First-principles data

PBE0-D3(BJ) run on gas-phase reaction Ru(C2Me2)(CO)4 → Ru(C2Me2)(CO)3 + CO, C2Me2: 2-butyne (remark: this method missed its lab check) finished: DH_298 (bond dissociation enthalpy) = 92.1 kJ/mol, entropy change of the reaction at 298 K and 1 bar = 160 J/(mol K)
r2SCAN-D4//ωB97X-D3(BJ) run on Nb⁺ + I⁻ ion-pair channel in gas-phase electron–NbI collisions (remark: not checked against measurements; an atom's spin-orbit lowering may be too small) finished: thermochemical reaction threshold ΔE(0 K) = 7.24 eV
r2SCAN+rVV10//rev-vdW-DF2 run on dissociation of adsorbed N₂ into 2 N adatoms on Ir(111) with NH preadsorbed at 7.8 nm⁻², cell cross-section 1.03 nm^2 (remark: the same calculation in rev-vdW-DF2 missed its lab check on clean surfaces' barriers; the layer rearranges into a higher form than its reference, and a lower one may exist) finished: activation energy from the adsorbed reactant = 3.66 eV, reverse barrier referenced to the products adsorbed separately = 2.08 eV, saddle-point energy with respect to the gaseous reactant = 3.06 eV, difference in gas-referenced transition-state energy between the covered and clean surfaces (covered − clean) = 1.26 eV
binary-encounter-Bethe (BEB) theory on Hartree-Fock orbitals with an ωB97M-V threshold run on gaseous PH2(SiH3), name: (silyl)phosphine (remark: not checked against measurements) finished: electron-impact total ionization cross section (TICS) at 70 eV = 8.75 Å², electron-impact total ionization cross section (TICS) at 100 eV = 8.09 Å², electron-impact total ionization cross section (TICS) at 200 eV = 5.94 Å², electron-impact total ionization cross section (TICS) at 500 eV = 3.28 Å², electron-impact total ionization cross section (TICS) at 1000 eV = 1.94 Å²
rev-vdW-DF2 run on reaction RuOF4(g) + 3 CO(g) → Ru(s) + 2 CF2O(g) + CO2(g) (remark: this method missed its lab check, putting depositions too far uphill) finished: electronic energy of reaction = -5.48 eV, Gibbs free energy of reaction at 200 °C and 1 bar partial pressure of each gas = -4.40 eV, Gibbs free energy of reaction at 300 °C and 1 bar partial pressure of each gas = -4.21 eV, Gibbs free energy of reaction at 400 °C and 1 bar partial pressure of each gas = -4.02 eV
r2SCAN+rVV10 run on MeOH adsorbed on α-cristobalite SiO2(101) with 4.9 single silanols per nm², molecular adsorption, coverage 0.61 nm⁻² finished: adsorbate net charge from Bader analysis = 0.03 e, vacuum energy level shift on adsorption = -0.36 eV
transition-state theory on PBE0-D3(BJ) run on gas-phase reaction VO(OtBu)3 → VO(OH)(OtBu)2 + Me2C=CH2 (remark: not checked against measurements) finished: lg(k∞/s⁻¹) at T = 200 °C = -9.9, lg(k∞/s⁻¹) at T = 300 °C = -5.6, lg(k∞/s⁻¹) at T = 400 °C = -2.6
dielectric-dependent range-separated hybrid r2SCAN run on single Bi atom adsorbed on a suspended 2H-MoTe₂ monolayer (remark: such values missed their lab check) finished: transition level ε(+1/0) measured from the VBM = 0.51 eV, transition level ε(+1/0) measured down from the CBM = 1.39 eV, ε(+1/0) vs. vacuum = -4.89 eV
rev-vdW-DF2 run on F loss from TiF₃* to give TiF₂* and F* on the Si-terminated (111) facet of C54-type TiSi₂ already carrying 8.8 Si adatoms per nm², cell cross-section 1.36 nm^2 finished: Ti–F distance in the transition state, breaking bond = 3.50 Å, ν_imag of the transition state (magnitude, slab frozen) = 34 1/cm, Q_ads^TS (Bader, net) = -0.37 e, ΔZPE‡ (forward) = -0.01 eV
ωB97M-V/C-PCM//B3LYP-D4 run on Si–O bond-breaking reaction in the etching of SiO₂ by aqueous HF₂⁻ with NH₄⁺, modeled by the Si(OSiH₃)₂(OH)-OSiH₃ cluster, 3 extra explicit H2O, [preassociated etchant] = 1 M, associative mechanism (remark: this method missed its lab check) finished: product-complex free energy at 25 °C, referenced to the free reactants = 25.0 kJ/mol
rev-vdW-DF2 run on atomic B adsorbed on Co(0001) finished: q_ads (Bader) = -0.08 e, Δφ on adsorption at 0.85 nm² per adsorbate = 0.07 eV, highest adsorbate normal-mode frequency (harmonic approximation) = 563 1/cm
r2SCAN+rVV10 run on polar orthorhombic (Pca21) ZrO2 with Gd on 6.25% of the cation sites and compensating vacancies on 1.56% of the O sites, (001) film at -3% biaxial strain, one quasi-random Zr30Gd2O63 cell, uniform polarization reversal with the polar and spacer layers swapping roles (remark: this method missed its lab check; real films switch at far lower fields) finished: Ec (intrinsic, max. path slope, forward) = 9.8 MV/cm, intrinsic switching field from the maximum slope of the energy path, backward = 6.4 MV/cm
HSE06 on r2SCAN geometries run on amorphous In-Zn oxide (In:Zn = 1:5), Zn atom (bonded to 4 O; 2.71 Å from the defect) at interstitial H (charge -1; as a hydroxyl; nearest metals Zn at 2.4 Å, Zn at 2.5 Å, In at 2.6 Å, Zn at 2.7 Å and In at 2.9 Å) (remark: such values missed their lab check; a learned potential made the glass; it may ionize in a larger cell; metals trap two of the electrons, and in HSE06 such forms are almost never as stable as charge +1) finished: zinc-67 quadrupolar coupling C_Q = 28.6 MHz
PW6B95-D3(BJ)//ωB97X-D3(BJ) run on the reactant complex of the gas-phase ligand exchange Ta(CH3)3Cl2 + Si2H6 → TaH(CH3)2Cl2 + CH3SiH2SiH3, singlet (remark: not checked against measurements) finished: relative enthalpy ΔH at 298 K (isolated reactants taken as zero) = -13.1 kJ/mol
LAK on r2SCAN geometries run on amorphous indium gallium zinc oxide with an atomic ratio of In:Ga:Zn = 2:1:1, O atom (bonded to 2 In, 1 Ga and 1 Zn; to 2 In and 1 Ga without the defect; 2.13 Å from the defect) at an O vacancy (charge 0; the missing O was bonded to 3 In and 1 Ga; nearest metals In at 1.5 Å, In at 1.9 Å, Ga at 2.4 Å, In at 2.8 Å and Zn at 3.2 Å) (remark: such values missed their lab check; a learned potential made the glass; includes a lasting rearrangement of the glass) finished: ¹⁷O quadrupole coupling C_Q (eQV_zz/h) = 4.05 MHz
r2SCAN run on interstitial F in amorphous In-Zn-O with an In/Zn atomic ratio of 1/1, -1 charge state, F as fluoride coordinated to three Zn atoms at 2.00, 2.11 and 2.27 Å (remark: a learned potential made the glass) finished: highest harmonic vibrational frequency of the defect atoms (host fixed) = 416 1/cm, atoms-in-molecules (AIM) charge on that fluorine atom = -0.81 e
transition-state theory with Eckart tunneling on ωB97M-V//ωB97X-D3(BJ) run on the gas-phase protolysis SiH(CH3)3 + HCl → SiCl(CH3)3 + H2 (remark: this method missed its lab check on rates) finished: high-pressure-limit log₁₀(reaction efficiency per collision) at 100 °C = -21.4, high-pressure-limit log₁₀(reaction efficiency per collision) at 200 °C = -17.7, high-pressure-limit log₁₀(reaction efficiency per collision) at 300 °C = -15.2, high-pressure-limit log₁₀(reaction efficiency per collision) at 400 °C = -13.5
r2SCAN+rVV10 run on PH₃/h-BN (freestanding monolayer), molecular adsorption, coverage 0.74 nm⁻² finished: adsorbate net charge from Bader analysis = 0.00 e, vacuum energy level shift on adsorption = -0.02 eV
r2SCAN run on beta-Si3N4 [P63/m], O on N's site, on the N site with 3 Si neighbours at a mean 1.73 Å, net spin 0 μB at charge +1 and 1 μB at charge 0 (remark: one charge is never the lowest (negative U); one vibration describes it poorly; from an extrapolated curve; such barriers missed their lab check, and real ones can be far lower) finished: classical electron capture barrier at charge +1 from the configuration coordinate diagram = 0.45 eV, Eb (Marcus), electron capture, q = +1 = 0.14 eV, Marcus-theory energy barrier to hole capture, initial charge 0 = 0.04 eV
detailed balance with unit sticking on RPBE//rev-vdW-DF2 run on Al(CH₃)ClF on Al-terminated gamma-TiAl(110) (remark: the same calculation in rev-vdW-DF2 missed its lab check on binding energies) finished: log10 k_des (s⁻¹) at 200 °C = 6.3, log10 k_des (s⁻¹) at 300 °C = 8.2, log10 k_des (s⁻¹) at 400 °C = 9.5
HISS run on oxygen vacancy near the interface between a HfO₂/SiO₂ stack and Si₀.₇₅Ge₀.₂₅(001) strained to the silicon lattice, 0.3 Å into the Si0.75Ge0.25 from interface 1, the upper (001) face of Si0.75Ge0.25 against SiO2, total charge 0, reaction: Si-Si + HF → Si-F + H-Si (remark: one path at one site in one model; not checked against measurements) finished: initial-state energy on the reaction path, measured from the bare neutral site and isolated HF = 0.32 eV, transition-state energy relative to the isolated neutral site and gas-phase HF = 1.73 eV, final-state energy, EFS, with the bare neutral site and HF in the gas phase as the energy zero = -0.18 eV
r2SCAN-D4/SMD//B3LYP-D4 run on acetic acid-assisted cleavage of the Si-Si bond in the Si model cluster Si(SiH₃)(OH)₂-SiH₃ by HF in water, 3 extra explicit H2O, [preassociated etchant] = 1 M, associative mechanism (remark: this method missed its lab check) finished: ΔGRC relative to isolated reactants (T = 25 °C) = 9.4 kJ/mol, Gibbs free energy of the first transition state (Si-F bond formation) relative to the separated reactants at 25 °C = 37.6 kJ/mol, free energy ΔG of the reaction intermediate referenced to infinitely separated reactants (adduct, 25 °C) = 29.7 kJ/mol, Gibbs energy at 25 °C of the second activated complex (Si–Si bond scission and 2 hydrogen transfers) taking the separated reactants as zero = 61.8 kJ/mol, product-complex free energy at 25 °C, referenced to the free reactants = -114.4 kJ/mol
transition-state theory on HSE06-D3(BJ)//r2SCAN+rVV10 run on hydroxylated monoclinic HfO2(-111), with 2.3 terminal OH and 2.3 bridging OH per nm², reaction HfCl4 → HfCl3* + Cl*, 1.31 nm² cell, gas at 10 Pa (remark: r2SCAN+rVV10 missed its lab check on sticking probabilities; a higher saddle may lie on the way; other bonds change too; the product can fall back, so it assumes a further step that takes 1 s) finished: log10 of the site-normalized net reaction rate in s⁻¹ at 150 °C, with competing channels neglected = -1.4, log10 of the site-normalized net reaction rate in s⁻¹ at 250 °C, with competing channels neglected = -1.2, log10 of the site-normalized net reaction rate in s⁻¹ at 350 °C, with competing channels neglected = -1.1, log10 of the site-normalized net reaction rate in s⁻¹ at 450 °C, with competing channels neglected = -1.0
PBE0-D3(BJ)//ωB97X-D3(BJ) run on gas-phase dissociative electron attachment e⁻ + Si(nPr)F2 → SiF2⁻ + nPr (remark: not checked against measurements) finished: thermochemical reaction threshold ΔE(0 K) = 1.31 eV